{"formula": "GeTaF7", "sg": "P2_1, #4", "xc": "HSE06", "clamped-ion dielectric permittivity ε(∞)": 2.67, "index of refraction (n)": 1.63, "birefringence δ": 0.043, "sub-bandgap reflectance": 0.058, "electronic part of the polarisability (αel) [Å³ per formula unit]": 10.0}
{"formula": "caesium perchlorate (CsClO4)", "sg": "Pnma, #62", "xc": "r²SCAN", "clamped-ion dielectric permittivity ε(∞)": 2.18, "vibrational part of the static dielectric constant": 3.12, "index of refraction (n)": 1.48, "birefringence δ": 0.005, "sub-bandgap reflectance": 0.037, "electronic part of the polarisability (αel) [Å³ per formula unit]": 7.84, "experiment": "refractive index = 1.479 (at 589 nm)"}
{"formula": "Al5C3N", "sg": "P6_3/mmc, #194", "xc": "HSE06", "clamped-ion dielectric permittivity ε(∞)": 6.37, "index of refraction (n)": 2.52, "birefringence δ": 0.129, "sub-bandgap reflectance": 0.187, "electronic part of the polarisability (αel) [Å³ per formula unit]": 15.3}
{"formula": "Fe2V2O7", "sg": "C2/m", "xc": "r2SCAN+U and HSE06", "clamped-ion dielectric permittivity ε(∞)": 5.42, "vibrational part of the static dielectric constant": 35.2, "index of refraction (n)": 2.33, "birefringence δ": 0.125, "sub-bandgap reflectance": 0.159, "electronic part of the polarisability (αel) [Å³ per formula unit]": 19.2}
{"formula": "Lu3Ga5O12", "sg": "Ia-3d", "xc": "r²SCAN", "clamped-ion dielectric permittivity ε(∞)": 3.88, "vibrational part of the static dielectric constant": 9.32, "index of refraction (n)": 1.97, "birefringence δ": 0.000, "sub-bandgap reflectance": 0.107, "electronic part of the polarisability (αel) [Å³ per formula unit]": 26.3}
{"formula": "Ni2V2O7", "sg": "P21/c", "xc": "r2SCAN+U and HSE06", "clamped-ion dielectric permittivity ε(∞)": 4.45, "vibrational part of the static dielectric constant": 3.94, "index of refraction (n)": 2.11, "birefringence δ": 0.124, "sub-bandgap reflectance": 0.127, "electronic part of the polarisability (αel) [Å³ per formula unit]": 16.0}
{"formula": "FePSe", "sg": "P21/c", "xc": "r²SCAN", "clamped-ion dielectric permittivity ε(∞)": 22.1, "vibrational part of the static dielectric constant": 10.3, "index of refraction (n)": 4.70, "birefringence δ": 0.126, "sub-bandgap reflectance": 0.421, "electronic part of the polarisability (αel) [Å³ per formula unit]": 9.05}
{"formula": "Co3MnSe4 (cobalt manganese selenide)", "sg": "P-43m, #215", "xc": "r2SCAN+U and PBEsol+U", "clamped-ion dielectric permittivity ε(∞)": 8.78, "vibrational part of the static dielectric constant": 1.79, "index of refraction (n)": 2.96, "birefringence δ": 0.000, "sub-bandgap reflectance": 0.245, "electronic part of the polarisability (αel) [Å³ per formula unit]": 32.3}